Task: estimate the DFT-HSE06 result for a sheet of NpSeO5 (remark: doubtful: the cell isn't fully relaxed).
Answer: ionization potential 8.00 eV

Q: What does r2SCAN+rVV10 give for a (100) slab of Ga2BN3 (space group No. 44) (film thickness 8.8 Å) (remark: doubtful: it includes the strain energy of another functional's geometry)?
A: The surface energy per unit area is 1.79 J/m².

Task: estimate the DFT (LDA) result for Ga2Al2BP5 (space group No. 8).
Answer: formation energy per atom -0.37 eV atom⁻¹

Task: estimate the HISS result for the (001) surface of Au4Cu4Ge (space group I4/mmm) (7.5 Å film) (remark: doubtful: it includes the strain energy of another functional's geometry).
Answer: surface energy per unit area 1.04 J/m²